- Y₂CSe in P6₃/mmc: PBEsol elastic constant C33 215.0 GPa, elastic constant C44 75.39 GPa, Poisson's ratio (Hill average) 0.221, longitudinal speed of sound in a polycrystal 5.954 km/s, transverse speed of sound in a polycrystal 3.562 km/s, elastic Debye temperature 434.7 K
- Sr₂Rh₂GeSi in P4mm: PBEsol elastic constant C33 23.50 GPa, elastic constant C44 26.09 GPa, Drude plasma energy (mean over directions) 3.512 eV, Drude plasma energy (in the basal plane) 3.221 eV, Drude plasma energy (along c) 4.032 eV, resistivity times mean free path, ρλ (mean over directions) 19.48 10⁻¹⁶ Ω m²